DFT results

* rock-salt scandium nitride (#225): optB88-vdW DOS within ~0.4 eV of E<sub>F</sub> 0.033 states/eV per atom
* Zr<sub>2</sub>CSn MAX phase, B-on-C substitution, 1 in 8: LDA DOS within ~0.4 eV of E<sub>F</sub> 0.378 states/eV per atom
* titanium monosilicide (#65), Sc-on-Ti substitution, 1 in 16: revPBE DOS within ~0.4 eV of E<sub>F</sub> 0.615 states/eV per atom
* CoWP (#62), Re-on-W substitution, 1 in 8: r2SCAN+rVV10 DOS within ~0.4 eV of E<sub>F</sub> 0.566 states/eV per atom
* magnesium plumbide (#225): BLYP (remark: doubtful) DOS within ~0.4 eV of E<sub>F</sub> 0.112 states/eV per atom
* TaMoSSe<sub>3</sub> (#156): LAK (remark: doubtful) DOS within ~0.4 eV of E<sub>F</sub> 0.326 states/eV per atom
* Ni<sub>4</sub>GeSi<sub>3</sub> (#6), Pb-on-Ge substitution, 1 in 4: LDA DOS within ~0.4 eV of E<sub>F</sub> 0.281 states/eV per atom
* Ti<sub>3</sub>Co<sub>3</sub>Si<sub>2</sub>Ge (#174): PBE DOS within ~0.4 eV of E<sub>F</sub> 0.769 states/eV per atom, degree of spin polarisation around E<sub>F</sub> 2.66 %, largest atomic spin magnetic moment 0.139 μ_B